According to r2SCAN + spin-orbit coupling, holes in langasite-type SnGa5La3O14 has a Seebeck coefficient at 900 K (doping 1e+18 per cm³) of 840 μV/K, a Seebeck coefficient at 900 K (doping 1e+19 per cm³) of 642 μV/K, a Seebeck coefficient at 900 K (doping 1e+20 per cm³) of 444 μV/K and a Seebeck coefficient at 900 K (doping 1e+21 per cm³) of 245 μV/K.
According to r2SCAN + spin-orbit coupling, holes in Cu3Ag3P2S8 (P1, triclinic) has a Seebeck coefficient at 900 K (doping 1e+18 per cm³) of 707 μV/K, a Seebeck coefficient at 900 K (doping 1e+19 per cm³) of 510 μV/K, a Seebeck coefficient at 900 K (doping 1e+20 per cm³) of 318 μV/K and a Seebeck coefficient at 900 K (doping 1e+21 per cm³) of 158 μV/K.
At the r2SCAN + spin-orbit coupling level, electrons in L12 TaIr3 (Pm-3m) (remark: The undoped crystal's own electrons and holes change the coefficient by 10 μV/K or more up to 10²¹ per cm³ at 300 K, up to 10²¹ at 600 K and up to 10²¹ at 900 K, and the second set's often at heavier doping and lower temperature too. Those values hang on the overlap, and on giving electrons and holes the same relaxation time) shows a Seebeck coefficient at 900 K (doping 1e+18 per cm³) of -2 μV/K, a Seebeck coefficient at 900 K (doping 1e+19 per cm³) of -2 μV/K, a Seebeck coefficient at 900 K (doping 1e+20 per cm³) of -2 μV/K and a Seebeck coefficient at 900 K (doping 1e+21 per cm³) of -2 μV/K.
According to HSE06 + spin-orbit coupling, conduction electrons in HgMgTe2 (R3m, rhombohedral) has a Seebeck coefficient at 900 K (doping 1e+18 per cm³) of -323 μV/K and a Seebeck coefficient at 900 K (doping 1e+19 per cm³) of -155 μV/K.